B-Ta2O5, point defect Y_{Ta} by r2SCAN with HSE06 band edges + a polaron self-interaction correction (remark: a charge may not be stable; less sure for a partly filled d or f shell; the host's gap is unsure; the carriers probably lie mostly on the host's atoms) => charge-state transition level (−/2−) referenced to the VBM 1.18 eV, charge-state transition level (−/2−) under the CBM 3.56 eV
β-phase Ga2O3(-201) with an amorphous Al2O3 overlayer, O vacancy with added H (charge +1; 1.0 Å into the β-Ga2O3 from the interface; nearest its centre are H at 0.0 Å, Ga at 1.7 Å and Ga at 1.7 Å) in a stack by PBEsol on HSE06 geometries (remark: atoms' shifts narrowly missed their lab check; one small model of the interface; the glass has partly ordered) => defect-induced ΔE_B(Ga 2p) (initial state, averaged over 2 atoms 1.7 Å from the defect center) 1.02 eV, defect-induced initial-state Ga 2p core-level shift for one atom 2.4 Å from the defect center 0.82 eV, defect-induced initial-state O 1s core-level shift for one atom 2.7 Å from the defect center 0.41 eV, initial-state O 1s binding-energy shift caused by the defect (mean over 3 atoms 2.8 Å from the defect's centre, the 3rd highest in value of 3 sorts there) 0.43 eV, initial-state O 1s BE shift due to the defect for the atom with the 2nd highest of 3 distinct values 2.8 Å from its center 0.47 eV, initial-state O 1s binding-energy shift caused by the defect (mean over 2 atoms 2.8 Å from the defect's centre, the highest in value of 3 sorts there) 0.59 eV
cubic Ir-Al compound IrAl (space group No. 221), Hf substituting for Al at the (110) antiphase boundary, with a shift of 1/2[1-11], after sliding sideways from the ideal structure by r2SCAN => Bader charge of Hf at the site nearest the fault plane 1.79 e, d_NN(Hf), site closest to fault plane 2.622 angstrom, QTAIM charge of Hf at a site remote from the fault 1.81 e, shortest interatomic distance to Hf at a site far from the fault 2.653 angstrom, relaxation volume Ω_rel in the bulk-like region distant from the fault 9.1 Å3
amorphous Si3N4 surface with 4.3 NH2 nm⁻² and 4.3 NH nm⁻², reaction N-H* + Ru(PhEt)(Et-chd) → N-Ru(Et-chd)(PhEt·H)* (Ru(PhEt)(Et-chd) = (1-ethyl-1,4-cyclohexadiene)(ethylbenzene)ruthenium), 1.16 nm² cell, gas at 10 Pa by transition-state theory on r2SCAN+rVV10 (remark: this method missed its lab check on sticking probabilities; a lower path may exist; crowded by its periodic images; its edge-sharing tetrahedra may be unusually reactive; one patch of a glass that a learned potential made; the adsorbed and transition states count from slightly different forms of the surface; the reference surface relaxed to a lower form; the slab has a lower form; with estimated vibrations) => log10 of the pre-exponential factor for the reaction from the adsorbed state in s⁻¹ at 250 °C 11.6, log10 of the first-order rate constant for reaction of the adsorbed species, in s⁻¹, at 250 °C -6.2
a-Al2O3 with an OH site density of 7.2 sites/nm², reaction O-[C5H15N2Si]* + MoO2Cl2 → O-MoO2Cl* + [C5H15N2Si]Cl at a full inhibitor layer of tris(dimethylamino)(methyl)silane (bound by SiMe(NMe2)3 + H* → SiC5H15N2* + C2H7N; 1.8 per nm²), less one molecule per cell,, 1.11 nm² cell, gas at 10 Pa by transition-state theory on r2SCAN+rVV10 (remark: not checked against measurements; an unconfirmed saddle; one patch of a glass that a learned potential made; the slab has a lower form; with estimated vibrations) => log10 of the pre-exponential factor for the reaction from the adsorbed state in s⁻¹ at 400 °C 13.2, log10 of the first-order rate constant for reaction of the adsorbed species, in s⁻¹, at 400 °C 4.5
AuCu3-type YIn3 by PBEsol (remark: not checked against measurements) => ballistic-limit conductance per cross-sectional area, current crossing the (001) plane 0.677 ×10¹⁵ S/m², ballistic-limit conductance per cross-sectional area, current crossing the (110) plane 0.677 ×10¹⁵ S/m², ballistic-limit conductance per cross-sectional area, current crossing the (111) plane 0.664 ×10¹⁵ S/m², orientation-averaged ballistic conductance per unit area 0.677 ×10¹⁵ S/m²
pristine Ru(0001), O atom (bonded to C, and to Ru of the surface) of intact adsorbed HCOOH, coverage 0.99 per nm² by r2SCAN+rVV10 (remark: at best metastable, as a reacted form is lower) => O–C bond length 1.23 angstrom, O–Ru bond length to the surface 2.16 angstrom, height above the topmost non-hydrogen atom of the adsorbate-free surface 2.2 angstrom
V_O defect in the interface region of HfSiO4 on Si(001), 0.4 Å into the amorphous HfSiO4 from interface 1, the upper (001) face of Si against HfSiO4, at a site bonded to 1 Hf + 1 Si by TASK (remark: one site in one model; shallow levels aren't counted) => charge state stable for all Fermi levels in the Si band gap 0.00 e
adsorbed SF4 on unpassivated Si(100) with a p(2×2) buckled-dimer reconstruction, coverage 0.85 per nm², intact by rev-vdW-DF2//r2SCAN+rVV10 (remark: the same calculation in r2SCAN+rVV10 missed its lab check; at best metastable, as a reacted form is lower in r2SCAN+rVV10) => adsorption energy (negative if bound) -0.63 eV
hydroxylated m-HfO2(-111) with 2.3 terminal and 2.3 bridging OH groups per nm², band of the rock of CH3 bonded to Si (the highest in wavenumber of 3 such; 3 modes per cell) at the reacting site after the step O-H* + SiMe3Cl → O-SiMe3* + HCl, 1.3 nm² cell by PBEsol (remark: not checked against measurements; the product may have lower forms; rough, from few k-points) => total in-plane IR intensity per cell (both components added) 410 km/mol
trigonal titanium oxide (Ti3O) (space group No. 163) by rev-vdW-DF2 => phonon cutoff frequency ν_max, excluding LO–TO splitting 487 cm-1, zero-point vibrational energy (ZPVE) 0.054 eV/atom, S_vib at 298 K per mole of formula units 84.1 J/(mol K)
single Cu adatom on W(110) with 0.25 ML Pt substituted into the top layer by transition-state theory on RPBE with r2SCAN+rVV10's prefactor (remark: not checked against measurements; the added element's arrangement is assumed) => jump rate per path along the easiest diffusion direction at 25 °C 2.1e+06 s⁻¹, jump rate per path along the easiest diffusion direction at 100 °C 3.2e+07 s⁻¹, jump rate per path along the easiest diffusion direction at 250 °C 7.3e+08 s⁻¹, jump rate per path along the easiest diffusion direction at 400 °C 4.1e+09 s⁻¹
InGaZnO4 in a low-density amorphous state at 5.24 g/cm³, In atom (neighbours O at 2.06, 2.13, 2.20, 2.26, 2.30 and 2.32 Å; nearest metal Ga at 3.06 Å), defect-free, quenched sample 3 by r2SCAN ΔSCF (remark: not checked against measurements; a learned potential made the glass) => In 3d core-level binding energy shift relative to the In average in the defect-free film -0.52 eV
F-terminated wurtzite ZnO(10-10) with 11.9 F/nm², ligand transfer F* + HI → I* + HF, which hands I to a top Zn atom (originally bonded to 4 F and 1 O), 1.34 nm² cell by transition-state theory on RPBE//r2SCAN+rVV10 (remark: r2SCAN+rVV10 missed its lab check on barriers; the surface is metastable, as it has a lower form) => log10 of the reaction rate per free site (s⁻¹) from the gas at 1 Torr and 150 °C -4.5, log10 of the reaction rate per free site (s⁻¹) from the gas at 1 Torr and 250 °C -3.3, log10 of the reaction rate per free site (s⁻¹) from the gas at 1 Torr and 350 °C -2.4
the gas-phase dissociative electron attachment e⁻ + Nb(NtBu)(OH)3 → Nb(OH)3⁻ + NtBu by r2SCAN-D4//ωB97X-D3(BJ) (remark: not checked against measurements) => thermodynamic energy threshold E_thr at 0 K 5.30 eV
[Bi(C2H3N3)(H2O)7]3+ (solvent: water), square antiprismatic, singlet, ligand bound by 1 ring N, protonated at ring N; ligand, in any protonation state: 1,2,4-triazole by ωB97M-V/SMD//B3LYP-D4 with no outer waters => partial charge on Bi from IAO population analysis 1.81 e, intrinsic atomic orbital charge on the 1,2,4-triazole ligand 0.30 e, average net charge per water ligand from IAO population analysis 0.13 e, intrinsic atomic orbital (IAO) charge of the most positive hydrogen 0.434 e